First-principles data

At the rev-vdW-DF2 level, SiH₃SiHSiH₃ adsorbate on the Si-terminated (011) surface of IrSi (axis setting b < a < c) precovered with 8.9 Cl atoms per nm² (surface cell area 1.57 nm²) (remark: the layer rearranges into a higher form than its reference, and a lower one may exist) shows a minimum adsorbate–surface Si–Ir distance of 2.40 angstrom, a minimum adsorbate–surface H–Ir distance of 1.78 angstrom, a shortest bond from adsorbate Si to surface Si of 2.85 angstrom, a minimum adsorbate–surface H–Si distance of 1.69 angstrom, a longest intra-adsorbate Si-H bond length of 1.67 angstrom and a longest Si–Si bond in the adsorbed species of 2.38 angstrom.